DFT results

the reaction BCl2* → BCl* + Cl* on Ir(111) by rev-vdW-DF2 → B-Cl distance in the transition state (breaking bond) 2.37 Å, magnitude of the transition state's imaginary frequency (rigid slab) 241 cm-1, net Bader charge on the adsorbate in the transition state -0.07 e, zero-point correction to the forward barrier -0.02 eV
Si, substitutional Er atom (ErSi) by r2SCAN with HSE06 band edges (remark: not converged with the cell's size; a charge may not be stable; unreliable, as a larger cell changes the relaxation energy greatly; this method missed its lab check on levels) → mean phonon energy (hole capture at charge -1) 24 meV
p(2×1)-O/Mo(110) (0.5 ML, threefold hollow), C atom (in C9H17HfN2; bonded to H, 2 C and Hf; one of 5 alike) of reacted HfCp(NMe2)3 (split into C9H17HfN2 (on Mo and O) and C2H6N (on Mo)), surface coverage 0.89 nm⁻² by RPBE ΔSCF on r2SCAN+rVV10 geometries (remark: its lab check passed, but had no case like this; other products may be lower) → core-level C 1s binding energy (from the Fermi level, calibrated to one measured line) 284.77 eV
cleavage of CO2* into CO* and O* on Ru(0001) with 5.9 CO per nm² preadsorbed, slab area 1.02 × 10⁻¹⁴ cm² per cell by r2SCAN+rVV10//rev-vdW-DF2 (remark: not checked against measurements) → reaction energy (each species adsorbed separately) -1.23 eV
amorphous SiO2 with 4.1 OH per nm², reaction O-H* + Hf(MeCp)2Me2 → O-Hf(MeCp)2Me* + CH4 (Hf(MeCp)2Me2 = dimethylbis(methylcyclopentadienyl)hafnium) at a full inhibitor layer of acetic acid (bound by AcOH + OH* → C2H3O2* + H2O; 3.4 per nm²), less one molecule per cell,, 1.45 nm² cell, gas at 10 Pa by transition-state theory on optB88-vdW//r2SCAN+rVV10 (remark: not checked against measurements; one patch of a glass that a learned potential made; the separated products may be too high; the slab has a lower form; with estimated vibrations) → Arrhenius activation energy of desorption of the gaseous product (250 °C) 0.20 eV, log10 of the rate constant of desorption of the gaseous product in s⁻¹ (250 °C) 11.0
amorphous HfO2 film surface with an areal OH density of 6.7/nm², reaction O-H* + Ru(EtCp)(NC4H4) → O-Ru(NC4H4)* + EtCpH (Ru(EtCp)(NC4H4) = (ethylcyclopentadienyl)(pyrrolyl)ruthenium), cell footprint 1.19 nm², gas pressure set to 10 Pa by transition-state theory on r2SCAN+rVV10 (remark: this method missed its lab check on sticking probabilities; one patch of a glass that a learned potential made; with estimated vibrations) → log10 of the net rate per site in s⁻¹, ignoring competing reactions (150 °C) -14.9, log10 of the net rate per site in s⁻¹, ignoring competing reactions (250 °C) -9.6, log10 of the net rate per site in s⁻¹, ignoring competing reactions (350 °C) -6.6, log10 of the net rate per site in s⁻¹, ignoring competing reactions (450 °C) -5.8
an antiparallel bilayer of SnSe2 on HfSe2 in AbC BaC stacking, sites lettered from the bottom, anions in capitals, strained to a common lattice by r2SCAN+rVV10 (remark: not checked against measurements) → valence band maximum relative to the vacuum above (at Γ) -6.043 eV, share of the valence band maximum on layer 1 from the bottom 98 %, share of the valence band maximum on layer 2 from the bottom 2 %, conduction band minimum relative to the vacuum above (at M) -5.220 eV, share of the conduction band minimum on layer 1 from the bottom 23 %, share of the conduction band minimum on layer 2 from the bottom 77 %
amorphous Ta2O5 with 4.7 OH per nm², carrying the product of O-H* + Ru(dmbd)(CO)3 → O-Ru(CO)3(dmbd·H)*, reaction Ru(CO)3(dmbd·H)* + H2 → RuH(CO)3(dmbd·H)* + H* (with that H on an atom that held the fragment), cell footprint 1.27 nm², gas pressure set to 10 Pa by transition-state theory on r2SCAN+rVV10 (remark: not checked against measurements; a by-product's leaving isn't counted; a product has no bond to the surface, and might desorb; one patch of a glass that a learned potential made; other bonds change too; the precursor's own reaction is doubtful; the product can fall back, so it assumes a further step that takes 1 s; the saddle may be that of another motion; the slab has a lower form; with estimated vibrations) → log10 of the net rate per site in s⁻¹, ignoring competing reactions (150 °C) -11.0, log10 of the net rate per site in s⁻¹, ignoring competing reactions (250 °C) -11.0, log10 of the net rate per site in s⁻¹, ignoring competing reactions (350 °C) -11.0, log10 of the net rate per site in s⁻¹, ignoring competing reactions (450 °C) -11.0
B1-phase AlN with Ca occupying 16.7% and Si occupying 16.7% of cation sites, cell and ions relaxed to zero stress, single Al32Ca8Si8N48 SQS cell by DFT-PBEsol (remark: the same calculation in r2SCAN+rVV10 missed its lab check) → energy relative to the wurtzite phase 328.7 meV per formula unit
a free-standing (100) film of 6 cation layers cut from rutile (P42/mnm) TiO2, 2×2 cell, with 3 × (O replaced by NH) on each face per 54 Å² cell by one-shot HSE06 on r2SCAN+rVV10 orbitals and geometries (remark: not checked against measurements; these methods wrongly put other TiO2 phases below rutile) → energy relative to the bulk rutile (P42/mnm) phase and free NH3 and H2O at 0 K 470.4 meV per cation
amorphous In-Ga oxide (In:Ga = 1:2), In atom (with a share of the trapped electrons; neighbours O at 2.21, 2.28, 2.32 and 2.48 Å; nearest metal Ga at 2.95 Å; 1.77 Å from the defect) at an O vacancy (charge 0; the missing O was bonded to 2 In and 2 Ga; nearest metals Ga at 1.8 Å, In at 1.8 Å, Ga at 2.2 Å, In at 2.8 Å and Ga at 3.5 Å) by DFT (r2SCAN) (remark: not checked against measurements; a learned potential made the glass; includes a lasting rearrangement of the glass; with the core hole its sign may differ) → initial-state In 1s binding-energy shift (relative to its element's mean in the defect-free film) 0.01 eV, initial-state In 1s binding-energy shift (relative to the same atom without the defect) -0.24 eV
aqueous C7H4O3²⁻, singlet; ligand, in any protonation state: salicylate by B3LYP-D4/C-PCM with no outer waters → zero-point energy 245.5 kJ/mol
gas-phase reaction Si(NHiPr)(OMe)3 → Si(NH2)(OMe)3 + propene by transition-state theory on r2SCAN-D4//PBE0-D3(BJ) (remark: not checked against measurements) → log10 of the high-pressure rate constant in s⁻¹ (200 °C) -19.3, log10 of the high-pressure rate constant in s⁻¹ (300 °C) -13.6, log10 of the high-pressure rate constant in s⁻¹ (400 °C) -9.6
surface reaction HCHO_ads → HCO_ads + H_ads on CoSi(100), Co/Si termination by harmonic transition-state theory on r2SCAN+rVV10//rev-vdW-DF2 (remark: the same calculation in rev-vdW-DF2 missed its lab check on barriers; the slab's lower magnetic state isn't used) → log10 of the forward rate constant in s⁻¹ (200 °C) 9.8, log10 of the forward rate constant in s⁻¹ (300 °C) 10.4, log10 of the forward rate constant in s⁻¹ (400 °C) 10.8, log10 of the backward rate constant in s⁻¹ (300 °C, per site at unit coverages) 11.0, log10 of the reaction probability per collision from the gas (300 °C) 0.0
gaseous CFI, name: fluoroiodomethylene by ωB97M-V without VV10//ωB97X-D3(BJ) → dipole moment 0.68 D
the gas-phase ligand exchange Si(CH3)3(N(CH3)2) + Zn(C2H5)2 → Si(CH2CH3)(CH3)3 + Zn(N(CH3)2)(C2H5) by ωB97X-D3(BJ) → Si-N distance (reacting bond in the first reactant) 1.74 Å, Si-N Mayer bond order (reacting bond in the first reactant) 1.07, Hirshfeld charge on the Si in the first reactant 0.41 e, Zn-C distance (reacting bond in the second reactant) 1.96 Å, Zn-C Mayer bond order (reacting bond in the second reactant) 0.97, Hirshfeld charge on the Zn in the second reactant 0.48 e
gaseous Rh(CO)(PF3)⁻, singlet, anion of: carbonyl(trifluorophosphine)rhodium by ωB97X-D3(BJ) → Hirshfeld charge on the Rh atom -0.19 e, Hirshfeld charge on the carbonyl ligand -0.36 e, Hirshfeld charge on the trifluorophosphine ligand -0.44 e
an antiparallel bilayer of PtS2 in AbC AcB stacking, at +2% biaxial strain, sites lettered from the bottom, anions in capitals by optB86b-vdW (remark: not checked against measurements) → valence band maximum relative to the vacuum above -5.926 eV, conduction band minimum relative to the vacuum above -4.961 eV
non-crystalline InGaZnO4 formed by cooling at 270 kelvin per picosecond, O atom (bonded to 1 In, 1 Ga and 2 Zn; 3.45 Å from the defect) at interstitial H (charge +1; as a hydroxyl; nearest metals Ga at 2.3 Å, Ga at 2.7 Å, Zn at 2.7 Å, In at 2.8 Å and Zn at 3.0 Å) by LAK on r2SCAN geometries (remark: such values missed their lab check; a learned potential made the glass) → quadrupole coupling C_Q of ¹⁷O 1.54 MHz
H atom loss from gaseous ZnH(SH) to form Zn(SH) by PBE0-D3(BJ)//ωB97X-D3(BJ) (remark: not checked against measurements) → bond dissociation energy at 0 K 3.19 eV
GaN/SiO2 heterostructure formed on the polar surfaces of GaN, O atom (bonded to 2 Si at 1.61 to 1.63 Å with an angle of 148°; 1.3 Å into the amorphous SiO2 from the interface at the N face (000-1) of GaN) in a stack by hybrid DFT (HSE06) (remark: one small model of the interface) → intrinsic-atomic-orbital (IAO) charge of O (ground state) -0.90 e
4H-CSi, B–O defect pair (BC–OC), minimum-energy configuration at every charge state by DFT (r2SCAN) (remark: not checked against measurements) → transition level above valence band (+1/0) 1.96 eV, pressure coefficient of the transition level's height above the valence band (+1/0) 15 meV/GPa, pressure coefficient of the transition level's depth below the conduction band (+1/0) -13 meV/GPa
amorphous Al2O3 film surface with an areal OH density of 7.2/nm², reaction O-H* + WCl5 → O-WCl4* + HCl at a full inhibitor layer of acetic acid (bound by AcOH + OH* → C2H3O2* + H2O; 5.4 per nm²), cell footprint 1.11 nm², gas pressure set to 10 Pa by transition-state theory on r2SCAN+rVV10 (remark: not checked against measurements; a surface atom is drawn up, over an unknown barrier; an unconfirmed saddle; one patch of a glass that a learned potential made; other bonds change too; the reference layer relaxed to a lower form; the slab has a lower form; with estimated vibrations) → Arrhenius activation energy of the reaction from the adsorbed state (400 °C) 2.95 eV, log10 of the prefactor of the reaction from the adsorbed state in s⁻¹ (400 °C) 13.8, log10 of the rate constant of the reaction from the adsorbed state in s⁻¹ (400 °C) -8.3, log10 of the reaction probability per collision (400 °C) -16.8
an O vacancy near the interface of amorphous HfO2 on monolayer WSe2, 5.0 Å into the amorphous HfO2 from interface 2, at a site bonded to 3 Hf by HSE06+D3(BJ) (remark: one site in one model; the defect moves or rebonds away from this site) → net spin moment (charge state +2) 0.00 μB, shortest distance across the vacancy, Hf-Hf (charge state +2) 3.57 Å
a-In–Ga–Zn–O with cation ratio In:Ga:Zn = 10:1:1, O atom (bonded to 3 In; 2.93 Å from the defect) at an O vacancy holding one H (charge +1; as H on metal; the missing O was bonded to 3 In; nearest metals In at 1.8 Å, In at 2.2 Å, In at 2.3 Å, In at 3.2 Å and In at 3.6 Å) by HSE06 on r2SCAN geometries (remark: such values missed their lab check; a learned potential made the glass) → quadrupole coupling C_Q of ¹⁷O 6.16 MHz
R-stacked MoSe2(top)/WSe2(bottom) bilayer in the AbA CaC registry, sites bottom → top, anions uppercase, strained to one lattice, vertical D-field applied and quoted as D/ε_0, + = up, ions fixed by rev-vdW-DF2 (remark: not checked against measurements) → out-of-plane electronic polarizability per area over ε0 (slope of the potential step against the field) 11.36 Å
an isolated pair of neutral Ni and Te atoms, lowest electronic state found, head-on collision, by centre-of-mass energy by scalar-relativistic MP2 (remark: not checked against measurements) → distance of closest approach (at 30 eV) 1.334 Å, distance of closest approach (at 100 eV) 1.089 Å
cluster of 4 Cu atoms on W(110), unreacted with the surface by DFT-PBEsol (remark: the same calculation in r2SCAN+rVV10 missed its lab check) → energy of the heaped or upright form less the flat-lying form 1.32 eV
HfO2:Ni (Pca2₁, 6.25% cation-site substitution, 3.12% of O sites vacant for charge balance), σ = 0, Hf30Ni2O62 SQS (one configuration), homogeneous P reversal through P4_2/nmc by DFT-PBEsol (remark: not checked against measurements; the tetragonal structure is distorted) → switching barrier 59.4 meV per formula unit, energy of the reversed state relative to the start, with the dopants left in place 6.7 meV per formula unit, spontaneous polarization (half the charge switched along c) 46.4 μC/cm²
NbO2⁺ + OH dissociation channel of isolated NbO2(OH)⁺ by ωB97M-V//ωB97X-D3(BJ) (remark: not checked against measurements) → dissociation energy at 0 K 2.65 eV
Si-substituted wurtzite Al0.75Sc0.25N (cation-site fraction 6.25%) with compensating cation vacancies (cation-site fraction 2.08%), (0001) film, equibiaxial strain -3%, one SQS realization (Al32Sc12Si3N48), single polarization domain by DFT-PBEsol (remark: not checked against measurements) → piezoelectric constant e33 1.48 C/m², piezoelectric constant e31 -0.73 C/m², piezoelectric constant e15 -0.55 C/m², piezoelectric constant e31,f of a clamped film -1.35 C/m²
amorphous Si3N4, surface groups: 4.3 NH2/nm² + 4.3 NH/nm², H2O adsorbed on a full inhibitor layer of CF3COOH (bound by CF3COOH + NH2* → C2O2F3* + NH3; 3.4 per nm²), cell footprint 1.16 nm², gas pressure set to 10 Pa by transition-state theory on HSE06-D3(BJ)//r2SCAN+rVV10 (remark: r2SCAN+rVV10 missed its lab check on layers' densities and losses; one patch of a glass that a learned potential made; the slab has a lower form) → log10 of the equilibrium fractional coverage by the intact molecule, ignoring reactions (250 °C) -6.0